Task: estimate the r2SCAN+rVV10 with HSE06 band edges result for Pnma ZrPtGe(100) on P2/c ScTaO4(11-1) (remark: this method failed a lab check: a barrier's change between two metals on one substrate).
Answer: electron barrier 1.02 eV and hole barrier 4.77 eV